AgAl (R-3m), neutral Ag interstitial, 32-atom cell by r2SCAN+D4 => density of states N(E) averaged over approximately E_F ± 0.4 eV 0.297 states/eV per atom
SnCu2Au (Amm2, no. 38) by BLYP => density of states N(E) averaged over approximately E_F ± 0.4 eV 0.299 states/eV per atom
HfTiCN (P4mm, no. 99), Hf-site Zr (next to 4 C and 2 N), 25% Zr by optB88-vdW => density of states N(E) averaged over approximately E_F ± 0.4 eV 0.267 states/eV per atom
TiN (titanium(III) nitride) (I4/mmm, no. 139), under +3% of biaxial strain in the (001) plane by r2SCAN => density of states N(E) averaged over approximately E_F ± 0.4 eV 0.443 states/eV per atom
InTi2N MAX phase, neutral N vacancy, 32-atom cell by r2SCAN => density of states N(E) averaged over approximately E_F ± 0.4 eV 0.579 states/eV per atom
RuScP (P-62m, no. 189), neutral P-on-Ru antisite, 27-atom cell by PBE => density of states N(E) averaged over approximately E_F ± 0.4 eV 0.377 states/eV per atom
GaInNAs (P3m1, no. 156), neutral Ga-on-As antisite, 36-atom cell by PBEsol => density of states N(E) averaged over approximately E_F ± 0.4 eV 0.109 states/eV per atom
Nb3Ta2N5 (P-6m2, no. 187), Ta-site Mo, 1 in 8 by r2SCAN => density of states N(E) averaged over approximately E_F ± 0.4 eV 0.074 states/eV per atom
GaInTe2 (Pm, no. 6) by PBEsol => density of states N(E) averaged over approximately E_F ± 0.4 eV 0.408 states/eV per atom
Al5Ni (Cmmm, no. 65), neutral Al vacancy (site 1 of 3), 36-atom cell by optB88-vdW => density of states N(E) averaged over approximately E_F ± 0.4 eV 0.424 states/eV per atom
Re2N (P63/mmc, no. 194), neutral B at an interstitial site, 24-atom cell by PBEsol => density of states N(E) averaged over approximately E_F ± 0.4 eV 0.393 states/eV per atom
Sn2CuAg5 (Pm, no. 6), Sn-site In (site 2 of 2), 1 in 8 by r2SCAN => density of states N(E) averaged over approximately E_F ± 0.4 eV 0.247 states/eV per atom